According to DFT (LDA), CV<sub>2</sub> (P-3m1) (uniaxial strain ∥ [11-20]: +2.4%, transverse dimensions constant) has an electronic DOS in a window of about ±0.2 eV centered on the Fermi energy of 0.599 states/eV per atom, a ⟨v<sub>F</sub>⟩ of 2.112 10⁵ m/s, a strain-induced change in total energy of 8.571 meV atom⁻¹ and a σ (uniaxial, tension positive) of 10.77 GPa.

According to DFT (r2SCAN), NaKSb<sub>2</sub>O<sub>4</sub> (C2) has an electron band mass of 0.74 m_e.

According to WC, intermetallic BaCu<sub>2</sub>Sn (R-3m) has an enthalpy of formation of -0.27 eV atom⁻¹.

According to OFR2, BaSr4 (R-3m) has an enthalpy of formation of 0.01 eV atom⁻¹.

According to DFT (r2SCAN), ScCa<sub>2</sub>IO<sub>6</sub> (R3) has an electron band mass of 1.36 m_e.

At the DFT (r2SCAN) level, SnSi<sub>2</sub>O<sub>6</sub> (Ima2) (remark: without LO-TO splitting) shows a top zone-centre optical mode of 1171 cm^-1.

At the DFT (PBEsol) level, ZrScSi<sub>2</sub>As<sub>2</sub> (P4mm) shows an incompressibility of 112 GPa.

According to DFT (r2SCAN), CsRbLi2SnSe4 (P2) has a direction-averaged hole mass m<sub>h</sub> (harmonic mean) of 1.260 m_e.

At the DFT (r2SCAN) level, hafnium platinum thallium antimonide (Hf<sub>2</sub>Pt<sub>2</sub>TlSb) (I-42d) (remark: without LO-TO splitting) shows a top zone-centre optical mode of 190 cm^-1.

At the rev-vdW-DF2 level, ordered Hf<sub>0.5</sub>Ti<sub>0.5</sub>Nb<sub>4</sub> (Cmmm) ((010)-plane biaxial strain: +4.5%) shows a V/N of 18.6 A^3/atom.

According to DD-RSH-CAM+SOC, Sc2O2Se (P-3m1) has a calculated smallest direct gap of 3.073 eV.

According to DFT (PBEsol), wurtzite boron phosphide (+1% uniaxial strain parallel to [11-20]) has a minimum optical phonon frequency ω<sub>min</sub> at the Γ point (imaginary modes negative) of 208.6 cm^-1, an average lattice thermal conductivity at room temperature of 408.2 W/mK, a κ<sub>L</sub> perpendicular to c at room temperature of 432.3 W/mK, a c-axis lattice thermal conductivity at room temperature of 360.1 W/mK and an orientation-averaged phonon thermal conductivity at room temperature for isotopically pure material of 443.4 W/mK. When unstrained BP (F-43m) is measured, the thermal conductivity is 490 W/(m K). When unstrained BP (cubic, F-43m) is measured, the thermal conductivity is 500 W/(m K) (298 K).

At the TASK level, iodine trichloride (ICl<sub>3</sub>) (P-1) (at 2 gigapascals) shows a calculated smallest direct gap of 2.293 eV.

At the DFT (PBEsol) level, AlHf<sub>4</sub>C<sub>2</sub>Se (P-6m2) (remark: without LO-TO splitting) shows a top zone-centre optical mode of 603 cm^-1.

At the DFT (r2SCAN) level, Si<sub>7</sub>C (Pmm2) (+1.2% uniaxial strain parallel to [010]) shows a V/N of 17.4 A^3/atom.

According to DFT (PBEsol), AgAuZnGeSe4 (I-4) (remark: doubtful: the cell and its end members may not have kept one structure) has a mixing energy relative to Ag<sub>2</sub>ZnGeSe<sub>4</sub> and Au<sub>2</sub>ZnGeSe<sub>4</sub> in the I-4 structure of 0.351 meV atom⁻¹.

At the hybrid DFT (HSE06) level, L12 TaRh3 (Pm-3m) shows an electronic DOS in a window of about ±0.2 eV centered on the Fermi energy of 0.335 states/eV per atom and a ⟨v<sub>F</sub>⟩ of 6.977 10⁵ m/s.

According to optPBE-vdW, Ga3AsBi2 (P3m1) has an electronic DOS in a window of about ±0.2 eV centered on the Fermi energy of 0.143 states/eV per atom.

According to B3LYP, scandium tin oxide (Sc<sub>4</sub>SnO<sub>8</sub>) (C2/m) has a calculated E<sub>g</sub> of 5.47 eV.

According to optPBE-vdW, Ca<sub>3</sub>SSe<sub>2</sub> (P-3m1) (remark: without LO-TO splitting) has a top zone-centre optical mode of 281 cm^-1.

According to PET-OMAD-S (machine-learned potential), Zn3Ge (Pm-3m) (remark: without LO-TO splitting) has a top zone-centre optical mode of 168 cm^-1.

According to r²SCAN+D3(BJ)-ATM, lutetium indium tantalum oxide (LuInTa<sub>2</sub>O<sub>8</sub>) (Cm) has an average high-frequency dielectric constant of 3.888 and a directionally averaged long-wavelength refractive index of 1.972.

At the DFT (r2SCAN) level, La2C (P4/mmm) shows an in-plane ρ<sub>0</sub> × λ (⊥ c) of 18.80 10⁻¹⁶ Ω m² and a product of resistivity and electron mean free path along the c direction of 17.44 10⁻¹⁶ Ω m².

At the PET-OMAD-S (machine-learned potential) level, platinum indium sulfide (Pt<sub>3</sub>In<sub>2</sub>S<sub>2</sub>) (R-3m) shows a minimum optical phonon frequency ω<sub>min</sub> at the Γ point (imaginary modes negative) of -31.17 cm^-1.

According to DFT (PBEsol), indium aluminum nitride (InAl<sub>5</sub>N<sub>6</sub>) (P3m1) has a V/N of 11.2 A^3/atom.

At the DFT (PBEsol) level, MgHg4Se2Te3 (I-4m2) shows an incompressibility of 44 GPa.

According to HSE06+D3(BJ), SnGe<sub>5</sub>P<sub>6</sub> (Cm) has a V/N of 21.3 A^3/atom.

At the HSE03 level, B2NP (P-4m2) (-1% uniaxial strain along [001]) shows a calculated smallest direct gap of 1.113 eV.

At the DFT (r2SCAN) level, cesium tin hydride (CsSnH) (P2<sub>1</sub>/m) (remark: without LO-TO splitting) shows a top zone-centre optical mode of 1546 cm^-1.

At the DFT (PBEsol) level, Ga<sub>2</sub>In<sub>2</sub>P<sub>3</sub>As (P-4m2) shows a V/N of 23.3 A^3/atom.

According to hybrid DFT (HSE06), MnHg<sub>4</sub>Se<sub>2</sub>Te<sub>3</sub> (Imm2) (remark: not the ground state) has a max. atomic spin moment m<sub>s</sub> of 4.646 Bohr magnetons.

According to DFT (PBEsol), HgNaSbS<sub>4</sub> (I-4) (constrained to the NaHgPS<sub>4</sub> lattice) (remark: without LO-TO splitting) has a top zone-centre optical mode of 374 cm^-1.